Q: What does N12 give for monoclinic La3NOS2 (space group C2/m) (remark: doubtful: it includes the strain energy of another functional's geometry)?
A: The E_form is -2.3 eV per atom.

Task: estimate the LAK result for BaMoAsO6 (space group P312) (remark: doubtful: it includes the strain energy of another functional's geometry).
Answer: E_form -2.3 eV per atom

Q: What does DFT (PBEsol) give for rhombohedral NiCu2In4 (space group R-3m)?
A: The E_form is 0.0 eV per atom.

Q: What does DFT (PBEsol) give for trigonal SnCd2SSe2 (space group P3m1)?
A: The E_form is -0.5 eV per atom.

Q: What does DFT-LDA give for orthorhombic Ru2IrAg (space group Pmmm)?
A: The E_form is 0.4 eV per atom.

Task: estimate the DFT-LDA result for rhombohedral SrCO3 (strontium carbonate) (space group R3m) (remark: doubtful: it includes the strain energy of another functional's geometry).
Answer: E_form -2.5 eV per atom
In the lab, SrCO3 (Pnma) shows a formation enthalpy of -1220.1 kJ/mol (298 K).

Q: What does HSE06 hybrid DFT give for tetragonal Ir3Pb2Al (space group P4/mmm)?
A: The E_form is 0.0 eV per atom.

Q: What does SG4 give for HfTiRuN3 (space group I4mm)?
A: The E_form is -1.1 eV per atom.